According to r2SCAN+rVV10, Hf₀.₅Zr₀.₅O₂:Ba (Pca2₁, 3.12% cation-site substitution, 1.56% of O sites vacant for charge balance) ((001) film, biaxial strain ε = -1%, one quasi-random cation arrangement in a Zr₁₆Hf₁₅BaO₆₃ cell) has an average Bader charge of Ba of 1.52 e.